Simulation summary

LuScMn4C4 (F222) | MACE-MPA-0 (machine-learned potential) (remark: doubtful: the cell and its end members may not have kept one structure) | energy of mixing from ScMn2C2 and LuMn2C2 in the Fddd structure: 5.178 meV/atom